orthorhombic NaIn2I3 [Immm] by PET-OMat-S (machine-learned potential) -> min. optical phonon freq. at Γ (imag. as negative) 24.48 cm-1
Ag4Cu, (001) film, about 11 Å thick ({103} on the underlying tetragonal axes), with Au for the outermost Ag by HSE (remark: doubtful) -> workfunction 4.71 eV
orthorhombic Hg3ZnS2Se2 [Cmm2], Au_Zn, 1 out of 4 by r²SCAN -> lattice parameter a 8.351 Å, length of lattice vector b 8.427 Å, c-axis lattice parameter 5.916 Å, average of the 4 shortest interatomic distances from the doping site 2.595 Å, relative change in volume per atom 0.450 %
monoclinic Sr2Rh2Ga3 [C2/m], Cu_Rh, 1 out of 8 by r²SCAN -> average of the 5 shortest interatomic distances from the doping site 2.569 Å, relative change in volume per atom 0.129 %